According to r2SCAN, migration of the Li interstitial in zincblende boron monoarsenide (singly positive) (remark: this method missed its lab check) has a migration barrier (in all three dimensions) of 1.39 eV.